formula & symmetry & case & functional & result \\
\hline
SrIrCoB$_{2}$ & I$\bar{4}$m2, #119 & - & vdW-DF3-opt2 & density of states within about 0.2 eV of the Fermi level 0.228 states/eV per atom \\
Cr$_{2}$Tl & I4/mmm, #139 & - & GAM & density of states within about 0.2 eV of the Fermi level 1.074 states/eV per atom; mean Fermi velocity 2.434 10⁵ m/s \\
YHfZr & P3m1 & - & PBEsol & density of states within about 0.2 eV of the Fermi level 1.516 states/eV per atom; mean Fermi velocity 2.926 10⁵ m/s; shear modulus (Hill average) 29.91 GPa; Young's modulus (Hill average) 78.85 GPa; elastic constant C11 120.7 GPa; elastic constant C12 60.10 GPa \\
V$_{6}$WSn & Pm$\bar{3}$, #200 & in the V$_{6}$WGe lattice & HSE06 & density of states within about 0.2 eV of the Fermi level 0.508 states/eV per atom \\
LaTiPt2Ga & I-4m2 & - & r2SCAN+SOC & density of states within about 0.2 eV of the Fermi level 0.844 states/eV per atom \\
TiAuZn & P63/mmc & - & PBEsol+SOC & density of states within about 0.2 eV of the Fermi level 0.598 states/eV per atom \\
YCoIn$_{2}$ & Cmcm, #63 & - & LDA & density of states within about 0.2 eV of the Fermi level 0.816 states/eV per atom \\
BiTe & Fm$\bar{3}$m, #225 & in the InTe lattice & r2SCAN & density of states within about 0.2 eV of the Fermi level 0.660 states/eV per atom; mean Fermi velocity 13.54 10⁵ m/s \\
Ba$_{2}$CuAl & R3m, #160 & - & r2SCAN & density of states within about 0.2 eV of the Fermi level 0.797 states/eV per atom; mean Fermi velocity 2.894 10⁵ m/s; Drude plasma energy (mean over directions) 2.083 eV; Drude plasma energy (in the basal plane) 2.413 eV; Drude plasma energy (along c) 1.171 eV; resistivity times mean free path, ρλ (mean over directions) 43.92 10⁻¹⁶ Ω m² \\
MnP-type WP & Pnma, #62 & +2% isotropic strain within the (010) plane & r2SCAN-L & density of states within about 0.2 eV of the Fermi level 0.511 states/eV per atom; energy relative to the unstrained cell 15.71 meV/atom; mean in-plane stress, positive in tension 8.379 GPa \\
LuCoIrGe2 & I-4m2, No. 119 & lattice fixed to that of LaCoIrGe2 & r2SCAN & density of states within about 0.2 eV of the Fermi level 0.383 states/eV per atom \\
TeS$_{3}$ & R$\bar{3}$c, #167 & - & PBEsol & density of states within about 0.2 eV of the Fermi level 0.490 states/eV per atom \\